compound	space group	method	total energy minus that of the R32 configuration in which 88% of pairs are unlike [meV per atom]
rhombohedral TiNiO3	R-3	rigid-ion Morse (force field)	68.22